First-principles data

- fluorinated wurtzite ZnO(10-10), with 11.9 F per nm², surface Zn atom (bonded to 2 O and F, and to F of the adsorbate; 2.6 Å below the adsorbate-free surface's top heavy atom) beside intact adsorbed MoF6, coverage 0.75 per nm²: PBEsol ΔSCF on r2SCAN+rVV10 geometries (remark: its lab check passed, but had no case like this; the surface is metastable, as it has a lower form; partly dissociated, with a bond stretched by over 18%; at best metastable, as a reacted form is lower; a bond of the surface opens) Zn 2p3/2 binding energy shift relative to the substrate peak 0.82 eV